When Cu2HgGeSeTe3 [Cm] is calculated with PBEsol, the volume is 26.6 Å³ per atom. When In4Ga4SeSTe6 [#6] is calculated with r2SCAN, the density of states N(E) averaged over approximately EF ± 0.4 eV is 0.372 states/eV per atom. When Fe2Co3Ge [#12] is calculated with PBEsol+SOC, the calculated band gap Eg is 0.00 eV. When ZrTa3C4 [Pm-3m] is calculated with PET-MAD-S 1.6 (machine-learned potential), the E_form is -0.80 eV atom⁻¹.